TPSSh run on Li2ZnGeS4 in Ama2 (remark: doubtful: it includes the strain energy of another functional's geometry) finished: total-energy difference E − E(ordered I-4) = 14.02 meV per atom